Simulation summary

Crystal  Space group  Method  Remark  ΔEf [eV atom⁻¹]
InAlAsSb  Pmmn, no. 59  r²SCAN  doubtful: it includes the strain energy of another functional's geometry  0.01
VCo3Si4  R3, no. 146  GGA-PBEsol  -  -0.56
Na2HgSiSe4  I-42m  r²SCAN  -  -0.77
YNi2Zn  P6_3/mmc, no. 194  HSE06  doubtful: it includes the strain energy of another functional's geometry  -0.40